Simulation summary

formula; system; method; remark; result
B-Nb2O5; Si interstitial (Si_i); DD-RSH-CAM; "a lower state may be missing; a less sure level; this method missed its lab check"; "transition level below conduction band (+4/+3) 1.09 eV; transition level below conduction band (+3/+2) 0.19 eV"
V_O defect in amorphous In2O3; sample #6, 180 atoms; DD-PBE0; "a learned potential made the glass; not checked against measurements"; transition level below conduction band (+2/0, between each charge's most stable site) -0.36 eV
interstitial H in amorphous In-Mg-Zn oxide (In:Mg:Zn = 3:1:2); mean over sites; DFT-HSE06; "a learned potential made the glass; not checked against measurements; the RPA puts such levels lower in energy"; transition level below conduction band (+1/-1, counting only the hydride at -1) -1.01 eV
molecular O2 interstitial defect in amorphous InGaO (In/Ga = 1/5); mean over sites next to voids; DD-PBE0; "a learned potential made the glass; not checked against measurements, and a related check on crystals missed"; "transition level below conduction band (0/-2) 1.37 eV; transition level below conduction band (0/-1) 1.57 eV; transition level below conduction band (-1/-2) 1.18 eV"
O interstitial in amorphous InGaZnO4; at a site where it rests at charge 0 as a peroxide ion, with O bonded to Ga at 1.87 Å, Zn at 2.24 Å, and O bonded to Zn at 2.02 Å, Zn at 2.17 Å, In at 2.31 Å; DD-PBE0; "a learned potential made the glass; not checked against measurements, and a related check on crystals missed; one site in one model; includes a lasting rearrangement of the glass"; "transition level below conduction band (0/-2) 1.41 eV; transition level above valence band (0/-2) 2.19 eV"
h-BN (monolayer, free-standing), defect: Hf_B; -; dielectric-dependent range-separated hybrid r2SCAN; "depends on the cell's size; the electrons may not be bound; the conduction band edge is a weakly bound state; such values missed their lab check"; transition level below conduction band (0/-1) 0.60 eV
interstitial O2 molecule in amorphous In-Ga-Zn oxide (In:Ga:Zn = 5:1:6); void-adjacent site whose q = 0 configuration is triplet O2 bound end-on to Zn, O–Zn = 2.32 Å, distal O not metal-bound; DFT-HSE06; "a learned potential made the glass; not checked against measurements, and a related check on crystals missed; one site in one model; includes a lasting rearrangement of the glass"; transition level below conduction band (-1/-2) 0.39 eV
oxygen interstitial (O_i) in amorphous In-Zn oxide with In:Zn = 1:3; averaged over sites; HSE06 (relaxed in HSE06); "a learned potential made the glass; not checked against measurements, and a related check on crystals missed"; transition level below conduction band (0/-1) 0.16 eV